According to r2SCAN meta-GGA, Y5Pd2Cd (I4/mcm) has a maximum magnetic moment on an individual atom of 0.07 μB, a μ0M of 0.04 T, an unsigned degree of spin polarisation at EF of 3 % and an energy gain of the FM state over the most stable alternative spin configuration of 4 meV per magnetic atom.